1. Cu diffusion along the coincidence interface of Rh(111) with Si-terminated 3C-SiC(111), matched at 4:3 surface cells, rotated by 30°, SiC strained by 0.7% and 0.7%: r2SCAN meta-GGA (remark: this method missed its lab check; an idealized interface) energy of Cu in the substitutional position above its ground-state configuration there 0.00 eV, excess energy of the Cu_Rh–V_Rh defect complex over the most favorable Cu state there 1.52 eV